Simulation summary

Within HSE06, interstitial F next to interstitial H in InGaZnO4 in P2/m (Ga and Zn ordered in rows, charge +1, spin 1/2, about C1 symmetry, nucleus: O with 2 Ga at 1.81 to 2.07 Å and 1 Zn at 2.02 Å, 2.25 Å from the atom with the most spin) (remark: a lower, rearranged state exists) is found to have a principal component of A(¹⁷O) with the smallest absolute value of 18.2 MHz, a ¹⁷O HFC principal value Aii (second largest in magnitude) of 18.4 MHz, an oxygen-17 hyperfine interaction tensor eigenvalue farthest from zero of -164 MHz and a core-polarization contribution to the ¹⁷O isotropic hyperfine coupling constant of 52.4 MHz.